At the HSEsol level, a neutral vacant Au site (6-fold site) in tetragonal Au5AgGa2 [I4/mcm] (32-atom supercell) shows a mean density of states in a window of roughly ±0.4 eV centred on E_F of 0.221 states/eV per atom. At the r2SCAN-L level, substitutional Lu (14-fold site) in delta-elemental chromium (3.12% Lu-doped) shows a mean density of states in a window of roughly ±0.4 eV centred on E_F of 0.874 states/eV per atom. According to PBEsol, tetragonal CsAgF3 [I4/mcm] has a mean density of states in a window of roughly ±0.4 eV centred on E_F of 0.251 states/eV per atom. According to mBEEF, a neutral In vacancy (site 3 of 5) in In5AlN5As [P1] (24-atom cell) (remark: doubtful: a missing or small moment may come from starting with too little spin, or none) has a mean density of states in a window of roughly ±0.4 eV centred on E_F of 0.321 states/eV per atom.